Calculated properties

1. chalcopyrite CdGeP2 in I-42d, Si substituting for P, 6.25% Si: r2SCAN meta-GGA net spin magnetic moment per cell 1 μ_B, largest on-site spin moment 0.243 μ_B
2. K2CaSnO4 in P2/m, neutral K vacancy (site 1 of 2), 32-atom cell: r2SCAN meta-GGA net spin magnetic moment per cell 0.999 μ_B, largest on-site spin moment 0.117 μ_B
3. hexagonal NaLiTe in P-62m, #189, I substitutional on Te (next to 6 Li and 3 Na), on 1 of 9 sublattice sites: HSE06 hybrid DFT (remark: doubtful) net spin magnetic moment per cell 1 μ_B
4. cubic strontium metasilicate (SrSiO$_{3}$) in Pm-3m, #221, Gd substitutional on Sr, on 1 of 8 sublattice sites: HSE06 hybrid DFT (remark: doubtful) net spin magnetic moment per cell 7.75 μ_B, largest on-site spin moment 6.847 μ_B
5. monoclinic ordered AlAs$_{0.8}$Sb$_{0.2}$ in Cm, #8, neutral Al vacancy (site 5 of 5), 50-atom host supercell: r2SCAN+D4 (remark: doubtful: the moment doesn't fit the electron count, so bands are partly filled on this k-mesh) net spin magnetic moment per cell 0.745 μ_B, largest on-site spin moment 0.261 μ_B
6. InNbO4 in P2/c, Lu substituting for Nb, 25% Lu: r2SCAN meta-GGA net spin magnetic moment per cell 2 μ_B, largest on-site spin moment 0.593 μ_B
7. cubic plutonium phosphide (PuP) in Fm-3m, #225, S substitutional on P, on 1 of 16 sublattice sites: HSE06 hybrid DFT net spin magnetic moment per cell 79.68 μ_B, largest on-site spin moment 4.936 μ_B
8. monoclinic In$_{2}$Ga$_{3}$P$_{3}$S$_{3}$ in Pm, #6, neutral Ga vacancy (next to 3 P and 1 S), 33-atom host supercell: BEEF-vdW (remark: doubtful) net spin magnetic moment per cell 0.334 μ_B, largest on-site spin moment 0.094 μ_B
9. rhombohedral ordered Sr$_{2}$NBr$_{0.5}$I$_{0.5}$ in R-3m, #166, neutral Sr self-interstitial, 32-atom host supercell: BEEF-vdW net spin magnetic moment per cell 1.996 μ_B, largest on-site spin moment 0.238 μ_B
10. trigonal GeSb$_{4}$Se$_{7}$ in P-3m1, #164, Cl substitutional on Se (site 3 of 4), on 1 of 28 sublattice sites: rVV10 (remark: doubtful) net spin magnetic moment per cell 0.225 μ_B, largest on-site spin moment 0.013 μ_B
11. monoclinic double perovskite Sr$_{2}$CaMoO$_{6}$, Ag substitutional on Ca, on 1 of 4 sublattice sites: GGA-PBEsol net spin magnetic moment per cell 1 μ_B, largest on-site spin moment 0.401 μ_B
12. monoclinic Ba$_{2}$SiO$_{2}$S$_{2}$ in P2$_{1}$/m, #11, Cl substitutional on S (5-fold site), on 1 of 8 sublattice sites: MS2 net spin magnetic moment per cell 1 μ_B, largest on-site spin moment 0.204 μ_B
13. triclinic MnHgC$_{4}$N$_{4}$S$_{4}$ in P1, #1, neutral N vacancy, 28-atom host supercell: r2SCAN meta-GGA net spin magnetic moment per cell 7 μ_B, largest on-site spin moment 4.119 μ_B
14. cubic Rb$_{2}$NaAsF$_{6}$ in Fm-3m, #225, Mg substitutional on Na, on 1 of 4 sublattice sites: DFT-LDA (remark: doubtful) net spin magnetic moment per cell 0.407 μ_B, largest on-site spin moment 0.085 μ_B
15. triclinic Ac$_{2}$MnO$_{2}$Se$_{2}$ in P-1, #2, neutral O vacancy, 28-atom host supercell: PBEsol+U net spin magnetic moment per cell 0.000 μ_B, largest on-site spin moment 4.603 μ_B
16. orthorhombic cadmium metatitanate (CdTiO$_{3}$) in Pmc2$_{1}$, #26, neutral Ti vacancy, 40-atom host supercell: TASK net spin magnetic moment per cell 4 μ_B, largest on-site spin moment 0.805 μ_B